Calculated properties

- cubic Rb2KGaF6: WC theoretical lowest direct band-gap energy E_dir 5.859 eV
- InAlN2 (Cm), +0.8% biaxial strain in the (001) plane: PBE theoretical lowest direct band-gap energy E_dir 1.279 eV; vs measured: Al0.5In0.5N (alloy, wurtzite, P63mc): optical gap 2.56 eV (film, sputtered on sapphire, degenerate n-type 10^20-10^21 cm-3, Burstein-Moss shifted)
- InGaO3 (Cm), +3% uniaxial strain along [001], other dimensions held: PBEsol theoretical lowest direct band-gap energy E_dir 1.053 eV; vs measured: unstrained InGaO3 (β-Ga2O3 type, C2/m): band gap 3.3 eV (approximate)
- Cu3NbSe2S2 (Cmm2): HSE06 theoretical lowest direct band-gap energy E_dir 2.884 eV
- LiH2OBr (Cmcm): HSE06@PBE theoretical lowest direct band-gap energy E_dir 5.837 eV
- Ga3AlB2N6 (Cm): PBEsol theoretical lowest direct band-gap energy E_dir 2.762 eV
- Cd3SeTe2 (I-4m2), +1.6% biaxial strain in the (001) plane: PBE0@PBE (remark: doubtful: the k-mesh, or the interpolation on it, may be too coarse) theoretical lowest direct band-gap energy E_dir 1.891 eV
- In4Se3S (P3m1): PBE0@PBE theoretical lowest direct band-gap energy E_dir 1.745 eV